Computed values

Within DFT-r2SCAN, BaCa2Zn4ON4 in R-3m is found to have a net magnetization of 0.00 μ_B/atom.
Cu2ZnNiO4 in P2/c was studied in r²SCAN+U, where its net magnetization equals 0.00 μ_B/atom.
Within r²SCAN+U, NiWB₂O₇ in P1 (remark: the magnetic order is undecided) is found to have a net magnetization of 0.18 μ_B/atom.
ZrZn3 in P63/mmc was studied in DFT-PBEsol, where its net magnetization equals 0.00 μ_B/atom.